We ran PBEsol on HSE06 geometries on the arsenic–vacancy complex (As_Ge–V_Ge) in rutile germanium oxide (charge -2, spin 1/2, about C1 symmetry, nucleus: Ge with 6 O at 1.74 to 1.97 Å, 1.91 Å from the atom with the most spin) and found that its CQ(⁷³Ge) is 29.7 MHz and its local spin population from Voronoi analysis is -0.007 electrons.